{"formula": "Hf8C5", "sg": "R-3m", "case": "neutral C vacancy (site 3 of 3), 26-atom cell, C-rich", "xc": "DFT (PBEsol)", "defect formation enthalpy ΔHf [eV]": 2.2}